Computed values

With r2SCAN, we obtain for orthorhombic Ti3Zn2In2 [Cmmm] a states at the Fermi level of 0.47 per eV per atom.